First-principles data

| Compound | Symmetry | Functional | Result |
|---|---|---|---|
| F$_{5}$KNa$_{4}$ | C2/m, #12 | r2SCAN | hole effective mass along the b axis 8.7 m_e; hole eff. mass (4° from a) 9.6 m_e; hole effective mass at 4 degrees from the direction perpendicular to the ab plane 12 m_e |
| ZrTa5C6 | C2/m | r2SCAN | theoretical E$_{g}$^SOC 0.00 eV |
| Y3Ge4 | Cmcm | r2SCAN | theoretical energy band gap 0.00 eV |
| AlK$_{2}$RbSb$_{2}$ | Ibam, #72 | r²SCAN+rVV10 shifted to the HSE06 gap | theoretical onset–gap separation (E$_{onset}$ − E$_{gap}$) 0.32 eV; direct-transition absorption onset at α = 10 × 10⁴ cm⁻¹ 1.96 eV; absorption coefficient at 589 nm from direct transitions 14 per μm; theoretical maximum power conversion efficiency of a 0.5 μm thick solar cell from direct absorption 23.3 % |